{"formula": "antimony interstitial in amorphous SiBCN with 8% hydrogen", "case": "charge 0 e, most stable site in each amorphous cell, cell-averaged", "xc": "DFT-r2SCAN", "remark": "this method missed its lab check; the glass is a bond-switching model; the guest binds to a flaw of the glass in some cells; an electronic state is unsure", "minimum interatomic distance to Sb [Å]": 2.11}